Crystal; Symmetry; Theory; Result
monoclinic strontium ruthenium nitride (Sr₅Ru₂N₆); No. 15; r2SCAN; V/N 17.7 A^3/atom
monoclinic Ag₂Cu₂AsO₆; No. 12; r2SCAN; "stiffness coefficient c44 7.8 GPa; stiffness coefficient c55 12.1 GPa; stiffness coefficient c66 62.9 GPa; stiffness coefficient c15 -4.3 GPa; stiffness coefficient c25 -9.3 GPa; stiffness coefficient c35 -42.1 GPa"